We ran MACE-MPA-0 (machine-learned potential) on Sn₃As₂Se₆ (No. 162) and found that its formation energy is -0.24 eV/atom.

When AuRhTa (No. 107) is calculated with HSE06 (remark: doubtful: it includes the strain energy of another functional's geometry), the formation energy is -0.47 eV/atom.

We ran PET-OMat-S (machine-learned potential) on Au₃Ta (No. 221) and found that its formation energy is 0.25 eV/atom.

When Ag2TiS3 (Cc) is calculated with r2SCAN, the formation energy is -0.78 eV/atom.

We ran HSE06 on NiRu₂Ti (No. 123) (remark: doubtful: it includes the strain energy of another functional's geometry) and found that its formation energy is -0.33 eV/atom.

We ran LDA on VAg3 (I4/mmm) (remark: not the ground state; doubtful: it includes the strain energy of another functional's geometry) and found that its formation energy is 0.43 eV/atom.

When ordered Ge₀.₅Si₀.₅O₂ (No. 65) is calculated with PBEsol, the formation energy is -2.24 eV/atom.

When Zn₅HgSTe₃Se₂ (No. 6) is calculated with r2SCAN, the formation energy is -0.60 eV/atom.

We ran PBEsol on Sc₂Sb₂Se₃Te₃ (No. 44) and found that its formation energy is -0.60 eV/atom.

When PbAl₂BaO₆ (No. 148) is calculated with MACE-MPA-0+D3(BJ) (machine-learned potential), the formation energy is -2.50 eV/atom.

When Ga₂In₃P₂As₃ (No. 44) is calculated with r2SCAN, the formation energy is -0.39 eV/atom.

When H₃S₂ (No. 1) is calculated with HSE06+D3(BJ), the formation energy is -0.21 eV/atom.

We ran r²SCAN+D3(BJ) on Ba₃C (No. 67) and found that its formation energy is 0.46 eV/atom.

We ran r2SCAN on Hf8V (I4/mmm) and found that its formation energy is 0.21 eV/atom.

When C6H14N2O10 (P-1) is calculated with PBEsol (remark: doubtful: it includes the strain energy of another functional's geometry), the formation energy is -0.63 eV/atom.

When TaRh (Cmmm) is calculated with HSE06 (remark: doubtful: it includes the strain energy of another functional's geometry), the formation energy is -0.58 eV/atom.